DFT results

P-1 HfZrO4(001) [baddeleyite (001)] on P42/nmc HfO2(001) by r2SCAN+rVV10 with HSE06 band edges → valence offset (film less substrate) 0.33 eV, conduction offset (film less substrate) -0.61 eV
a-P0.9Ca0.1O2.35 on top of GaN by r2SCAN with hybrid band edges (remark: a learned potential made the glass; this method failed a lab check: barrier for electrons) → electron barrier 4.639 eV